Computed values

crystal	symmetry	method	result	lab value
SnSi2O6	C2	GW (G₀W₀@PBE)	theoretical band gap 5.9 eV	-
AgLiNi₂O₄	#194	PBE+U	lattice constant a 2.991 Å; lattice constant c 23.44 Å	-
AlNi	#166	GGA-PBEsol	density 5.828 g/cm³; mean distance to the nearest neighbour 2.482 Å; lattice constant a 2.702 Å; lattice constant c 11.58 Å; mean distance from the Ni site to its 12 nearest neighbours 2.592 Å	AlNi (Pm-3m): density 5850 kg/m³
GeS₂Sn	#1	rev-vdW-DF2	formation energy -0.5 eV per atom	-